Computed values

Task: estimate the PBEsol on r²SCAN geometries result for vacancy-assisted Y migration in NiSi2 in Fm-3m, #225 (on Ni's site, paired with a vacancy of Ni) (remark: not checked against measurements; the host rearranges differently round the pair and the lone vacancy; in the lowest pair an atom of Si has filled the Ni vacancy and left its own site empty).
Answer: binding energy of the solute–vacancy pair (positive values mean binding) 2.53 eV

Q: What does RPBE on r²SCAN geometries give for vacancy-assisted Bi migration in WSi2 in I4/mmm, #139 (on Si's site, paired with a vacancy of Si) (remark: not checked against measurements; may not be converged with the cell's size)?
A: The binding energy of the solute–vacancy pair (positive values mean binding) is 1.21 eV.

Q: What does RPBE on r²SCAN geometries give for vacancy-assisted Ir migration in TaN in P-62m, #189 (on Ta's site, paired with a vacancy of Ta) (remark: not checked against measurements; may not be converged with the cell's size)?
A: The binding energy of the solute–vacancy pair (positive values mean binding) is 0.07 eV.

Task: estimate the PBEsol on r²SCAN geometries result for vacancy-assisted Sn migration in ZrC in Fm-3m, #225 (on C's site, paired with a vacancy of C) (remark: not checked against measurements).
Answer: binding energy of the solute–vacancy pair (positive values mean binding) 0.19 eV

Q: What does DFT-r2SCAN give for vacancy-assisted Be migration in NbC in Fm-3m, #225 (on Nb's site, paired with a vacancy of Nb) (remark: not checked against measurements)?
A: The binding energy of the solute–vacancy pair (positive values mean binding) is -0.14 eV.

Q: What does DFT-r2SCAN give for Mo migration by the vacancy mechanism in Ni2Al3 in P-3m1 (on Ni's site, paired with a vacancy of Ni) (remark: not checked against measurements)?
A: The binding energy of the solute–vacancy pair (positive values mean binding) is 1.00 eV.

Q: What does DFT-r2SCAN give for vacancy-assisted Ag migration in HfC in Fm-3m, #225 (on Hf's site, paired with a vacancy of Hf) (remark: not checked against measurements)?
A: The binding energy of the solute–vacancy pair (positive values mean binding) is 2.90 eV.

Q: What does optB86b-vdW on r²SCAN geometries give for Os migration by the vacancy mechanism in VN in P-6m2 (on V's site, paired with a vacancy of V) (remark: not checked against measurements)?
A: The binding energy of the solute–vacancy pair (positive values mean binding) is 0.58 eV.

Q: What does optB86b-vdW on r²SCAN geometries give for vacancy-assisted Ni migration in TiSi in Pnma, #62 (on Ti's site, paired with a vacancy of Ti, axes b < c < a) (remark: not checked against measurements)?
A: The binding energy of the solute–vacancy pair (positive values mean binding) is 0.35 eV.

Task: estimate the PBEsol on r²SCAN geometries result for Bi migration by the vacancy mechanism in AuAl2 in Fm-3m (on Al's site, paired with a vacancy of Al) (remark: not checked against measurements).
Answer: binding energy of the solute–vacancy pair (positive values mean binding) 0.66 eV

Task: estimate the PBEsol on r²SCAN geometries result for vacancy-assisted Mg migration in Mo2C in Pbcn, #60 (on Mo's site, paired with a vacancy of Mo, axes a < c < b) (remark: not checked against measurements).
Answer: binding energy of the solute–vacancy pair (positive values mean binding) 0.25 eV

Task: estimate the PBEsol on r²SCAN geometries result for vacancy-assisted In migration in TaC in Fm-3m, #225 (on C's site, paired with a vacancy of C) (remark: not checked against measurements).
Answer: binding energy of the solute–vacancy pair (positive values mean binding) 0.15 eV